DFT results

Formula, Case, Method, Result
gaseous AlH3(NHMe2), name: (dimethylamine)trihydridoaluminium, ωB97M-V//ωB97X-D3(BJ), weight of H-centered 1s orbitals in the vertical-ionization hole orbital 70 %; weight of Al-centered 3p orbitals in the vertical-ionization hole orbital 26 %; contribution from outside the free atoms' occupied shells to the orbital emptied by vertical ionisation 4 %; rms radius of the hole orbital for vertical ionization 1.7 Å
gaseous SiH3F, name: fluorosilane, ωB97M-V//ωB97X-D3(BJ), weight of H-centered 1s orbitals in the vertical-ionization hole orbital 56 %; weight of Si-centered 3p orbitals in the vertical-ionization hole orbital 23 %; weight of F-centered 2p orbitals in the vertical-ionization hole orbital 17 %; rms radius of the hole orbital for vertical ionization 1.6 Å
gaseous LuH3, name: lutetium trihydride, ωB97M-V//ωB97X-D3(BJ), weight of H-centered 1s orbitals in the vertical-ionization hole orbital 81 %; weight of Lu-centered 5d orbitals in the vertical-ionization hole orbital 11 %; contribution from outside the free atoms' occupied shells to the orbital emptied by vertical ionisation 7 %; rms radius of the hole orbital for vertical ionization 2.0 Å
gaseous BH3(OH2), name: aquatrihydridoboron, ωB97M-V//ωB97X-D3(BJ), weight of H-centered 1s orbitals in the vertical-ionization hole orbital 53 %; weight of B-centered 2p orbitals in the vertical-ionization hole orbital 34 %; weight of O-centered 2p orbitals in the vertical-ionization hole orbital 7 %; contribution from outside the free atoms' occupied shells to the orbital emptied by vertical ionisation 6 %; rms radius of the hole orbital for vertical ionization 1.4 Å
gaseous ZnH2, name: zinc dihydride, ωB97M-V//ωB97X-D3(BJ), weight of H-centered 1s orbitals in the vertical-ionization hole orbital 96 %; contribution from outside the free atoms' occupied shells to the orbital emptied by vertical ionisation 4 %; rms radius of the hole orbital for vertical ionization 1.7 Å
gaseous AlHF2, name: difluorohydridoaluminium, ωB97M-V//ωB97X-D3(BJ), weight of H-centered 1s orbitals in the vertical-ionization hole orbital 52 %; weight of F-centered 2p orbitals in the vertical-ionization hole orbital 29 %; weight of Al-centered 3s orbitals in the vertical-ionization hole orbital 10 %; weight of Al-centered 3p orbitals in the vertical-ionization hole orbital 6 %; rms radius of the hole orbital for vertical ionization 1.5 Å
gaseous BH2F, name: fluoroborane, ωB97M-V//ωB97X-D3(BJ), weight of H-centered 1s orbitals in the vertical-ionization hole orbital 48 %; weight of F-centered 2p orbitals in the vertical-ionization hole orbital 27 %; weight of B-centered 2p orbitals in the vertical-ionization hole orbital 20 %; contribution from outside the free atoms' occupied shells to the orbital emptied by vertical ionisation 5 %; rms radius of the hole orbital for vertical ionization 1.4 Å
gaseous GeH3F, name: fluorogermane, ωB97M-V//ωB97X-D3(BJ), weight of H-centered 1s orbitals in the vertical-ionization hole orbital 48 %; weight of F-centered 2p orbitals in the vertical-ionization hole orbital 28 %; weight of Ge-centered 4p orbitals in the vertical-ionization hole orbital 20 %; rms radius of the hole orbital for vertical ionization 1.6 Å